Calculated properties

compound & symmetry & method & remark & result \\
\hline
LiSc$_{2}$Mg$_{8}$ & I4/mmm & r²SCAN & the magnetic order is undecided & maximum local magnetic moment 0.42 Bohr magnetons; magnetisation μ$_{0M}$ 0.07 T; absolute spin polarisation at the Fermi level 16 %; energy of the lowest non-ferromagnetic order relative to the ferromagnetic state 0.0 meV per magnetic atom \\
α-quartz-type GaAsO$_{4}$ & - & r²SCAN & - & modulus of rigidity 23 GPa; tensile modulus 58 GPa \\